| Formula | Case | Theory | Remark | Result |
|---|---|---|---|---|
| an O vacancy with added 2 H near the interface of HfO2/SiO2 on Si(001) | 0.1 Å into the amorphous SiO2 from interface 1, the upper (001) face of Si against SiO2 | r2SCAN | one site in one model; not checked against measurements | E(products) − E(reactants) for passivation by atom exchange with molecular H₂, with εF at silicon midgap -0.12 eV |
| an O vacancy with added 2 H near the interface of amorphous HfO2 on amorphous SiO2 (model 2) | 1.0 Å into the amorphous HfO2 from interface 1 | r2SCAN | one site in one model; a lower structure may be missing; not checked against measurements | reaction energy of passivation with H₂ as the atomic reservoir, EF at midgap of amorphous HfO₂ (negative if exothermic) -0.41 eV |
| N on O's site with added H near the interface of amorphous SiO2 on amorphous InGaZnO4 | 1.1 Å into the amorphous InGaZnO4 from interface 2 | HSE06 | one site in one model; includes a wider rearrangement of the stack; an unsure charge correction; the passivant doesn't stay bonded at the defect; not checked against measurements | reaction energy of passivation with H₂ as the atomic reservoir, EF at midgap of amorphous InGaZnO₄ (negative if exothermic) -0.94 eV |
| Ti_Si–H complex near the interface of HfO₂/SiO₂ on Si₀.₇₅Ge₀.₂₅(001) strained to Si | 3.2 Å into the Si0.75Ge0.25 from interface 1, the upper (001) face of Si0.75Ge0.25 against SiO2 | HSE06 | one site in one model; not checked against measurements | ΔE_rxn for passivation at EF = (EC + EV)/2 of Si₀.₇₅Ge₀.₂₅ (molecular H₂ reservoir, negative = exothermic) 0.07 eV |
| Ga vacancy with added H near the interface of amorphous SiO2 on β-Ga2O3(-201) | 2.5 Å into the β-Ga2O3 from interface 1 | HSE06 | one site in one model; includes a wider rearrangement of the stack; not checked against measurements | passivation reaction energy (negative if exothermic) exchanging atoms with H2 molecules (Fermi level at mid-gap of β-Ga2O3) -1.39 eV |
| Si dangling bond (backed by three N) after H addition, near the interface of Si₃N₄ on the polar faces of GaN | 5.1 Å into the amorphous Si3N4 from interface 2, the N face, (000-1), of GaN against Si3N4 | HISS | one site in one model; a lower structure may be missing; not checked against measurements | ΔE_rxn for passivation at EF = (EC + EV)/2 of GaN (molecular H₂ reservoir, negative = exothermic) -1.83 eV |
| near-interface In–H complex (In on the Si site) in Si₄O₅N₂/Si(001) | 3.4 Å into the Si from interface 1 | HSE06 | one site in one model; not checked against measurements | E(products) − E(reactants) for passivation by atom exchange with molecular H₂, with εF at silicon midgap 0.10 eV |
| an O dangling bond (backed by one Si) with added H near the interface of amorphous SiO2 on monolayer MoS2 | 0.5 Å into the amorphous SiO2 from interface 1 | r2SCAN+rVV10 | one site in one model; a lower structure may be missing; the same calculation in HSE06 missed its lab check | ΔE of passivation with a H₂ molecular reference at EF = E_midgap(1L MoS₂), negative = exothermic -2.39 eV |